Relaxed structures from a DFT study of the aqueous oxidation of the Si-Si bond of SiH(OSiH3)(SiH3)-SiH3 (a cluster model of silicon's native oxide) by peracetic acid with HF; 3 further explicit waters, its parts already together, multistep oxidation

They can include metastable forms and fragments. Learned potentials proposed many of the starting structures.

The reactants' complex (2 C, 1 F, 21 H, 7 O and 4 Si atoms, singlet), relaxed in B3LYP-D4 in a continuum of water:
35
pbc="F F F"
Si 3.118 -0.628 2.344
O 1.73 -0.638 1.428
Si 1.321 -0.637 -0.202
Si 1.441 1.567 -1.015
Si 2.728 -2.077 -1.42
O -3.474 -0.468 -0.182
O -2.785 -1.145 -1.235
C -2.057 -0.31 -2.007
C -1.429 -1.055 -3.144
O -1.956 0.882 -1.798
F -2.387 -1.448 1.92
O -0.621 -0.218 2.86
O -0.993 2.317 2.36
O -2.747 2.549 0.307
H 3.766 0.701 2.252
H 2.719 -0.914 3.738
H 4.04 -1.67 1.834
H -0.069 -1.149 -0.257
H 1.146 1.594 -2.47
H 2.824 2.073 -0.804
H 0.498 2.463 -0.299
H 2.713 -3.451 -0.851
H 4.126 -1.572 -1.413
H 2.243 -2.125 -2.824
H 0.223 -0.446 2.407
H -0.402 -0.689 -3.283
H -1.433 -2.139 -2.977
H -2.002 -0.825 -4.057
H -3.029 -0.859 0.634
H -0.769 0.767 2.67
H -1.523 -0.853 2.366
H -0.155 2.691 2.044
H -1.62 2.414 1.594
H -2.64 3.409 -0.128
H -2.543 1.887 -0.391

The products' complex (2 C, 1 F, 21 H, 7 O and 4 Si atoms, singlet), relaxed in B3LYP-D4 in a continuum of water:
35
pbc="F F F"
Si -1.093 -1.632 1.395
O 0.433 -1.265 0.887
Si 1.862 -0.543 1.229
Si 2.2 -0.435 3.549
Si 2.492 1.994 -0.487
O 1.81 1.015 0.669
O -0.179 0.261 -2.101
C -0.063 -0.963 -2.148
C 1.247 -1.655 -2.38
O -1.083 -1.789 -2.028
F -3.987 1.322 -0.611
O -0.545 2.326 1.636
O -3.534 -0.926 -2.012
O -1.737 2.029 -0.754
H -1.402 -3.022 0.992
H -1.149 -1.514 2.874
H -2.06 -0.695 0.787
H 2.92 -1.261 0.484
H 3.527 0.171 3.833
H 1.144 0.411 4.167
H 2.148 -1.79 4.157
H 1.433 2.876 -1.021
H 3.551 2.812 0.151
H 3.081 1.162 -1.561
H -1.324 2.115 0.149
H 2.082 -0.958 -2.248
H 1.35 -2.516 -1.705
H 1.257 -2.04 -3.413
H -2.964 1.655 -0.653
H 0.314 1.898 1.453
H -3.759 -0.112 -1.504
H -1.988 -1.329 -1.989
H -3.831 -0.751 -2.919
H -0.935 1.811 2.359
H -1.221 1.335 -1.237

An intermediate (2 C, 1 F, 21 H, 7 O and 4 Si atoms, singlet), relaxed in B3LYP-D4 in a continuum of water:
35
pbc="F F F"
Si -1.209 -0.652 3.178
O -0.657 -0.269 1.648
Si 1.032 0.01 1.377
Si 2.316 -1.864 0.777
Si 2.083 2.117 1.581
O 0.659 0.545 -0.38
O -0.038 -0.491 -1.138
C 0.385 -0.635 -2.403
C 1.494 0.224 -2.907
O -0.209 -1.485 -3.056
F -2.963 1.792 -1.197
O -2.706 -0.425 0.036
O -2.515 -2.265 -1.704
O -0.764 2.641 -1.137
H -2.672 -0.844 3.028
H -0.605 -1.908 3.679
H -0.958 0.451 4.134
H 1.311 -0.219 2.898
H 3.623 -1.794 1.492
H 1.651 -3.119 1.234
H 2.614 -2.033 -0.674
H 2.307 2.949 0.365
H 1.314 2.955 2.547
H 3.417 1.864 2.2
H -0.184 1.893 -0.803
H 1.722 -0.056 -3.941
H 1.195 1.281 -2.854
H 2.38 0.104 -2.267
H -1.958 2.212 -1.168
H -1.852 -0.351 0.58
H -2.603 -1.19 -0.661
H -2.406 -3.141 -1.3
H -1.685 -2.102 -2.214
H -2.833 0.443 -0.461
H -0.687 3.362 -0.49
